First-principles data

VTi₃C₃N (R3m) was studied in HSE06 hybrid DFT, where its calculated bandgap equals 0.0 eV. Ba₂Pd₆SiAs(10-10) (R-3m) (7.7 Å film) was studied in HSE06 hybrid DFT, where its calculated bandgap equals 0.2 eV. Within BEEF-vdW, a sheet of Cu2ZrS3 (P21/m) (1 layer) is found to have a calculated bandgap of 0.8 eV. A sheet of PtSn2Nb2S10 (Cm) (1 layer) was studied in rVV10, where its calculated bandgap equals 0.3 eV. Within HSEsol, HfPtNiZn(100) (I-4m2) (5.9 Å film) is found to have a calculated bandgap of 0.0 eV. Within DD-r2SCANH, YAgS₂ (P-42₁m) is found to have a calculated bandgap of 2.4 eV. wolframite-type indium vanadate(001) (P2/c) (7.4 Å film) was studied in N12, where its calculated bandgap equals 1.5 eV. Within HISS, CaGa₂SnO₆ (R-3) is found to have a calculated bandgap of 6.1 eV.